At the MACE-MPA-0 (machine-learned potential) level, NbNiCd (space group F-43m) (remark: without LO-TO splitting) shows a highest phonon wavenumber at q = 0 (without LO–TO splitting) of 205 cm^-1.